{"formula": "ScNiRh2B2", "sg": "Cccm", "xc": "DFT-HSE06", "remark": "doubtful: the cell and its end members may not have kept one structure", "energy of mixing from ScRh3B2 and ScNi3B2 in the P6/mmm structure [meV/atom]": 5.340}
{"formula": "Sc2Ni3Rh3B4", "sg": "Cmmm", "xc": "DFT-r2SCAN", "remark": "doubtful: the cell and its end members may not have kept one structure", "energy of mixing from ScRh3B2 and ScNi3B2 in the P6/mmm structure [meV/atom]": 13.93}